[r2SCAN+rVV10] bare Ir(111) slab, surface Ir atom (bonded to 9 Ir, and to Co of the adsorbate; 0.1 Å above the adsorbate-free surface's top heavy atom) beside intact adsorbed CoCp2, adsorption density 0.98 nm⁻² (remark: partly dissociated, with a bond stretched by over 18%): length of the shortest iridium–iridium bond = 2.68 Å, maximum bond distance r_max(Ir–Ir) = 2.78 Å, r(Ir_surf–Co_ads) = 2.48 Å